{"formula": "zinc-blende GeSi", "case": "W substituting for Ge (W_Ge), ordered model, charge -2", "xc": "HSE", "remark": "from a small supercell, whose images affect the defect strongly", "d_W–Si (4 nearest Si) [Å]": 2.37, "k_stretch(W–Si) for the 4 nearest Si atoms [eV/Å²]": 12.3}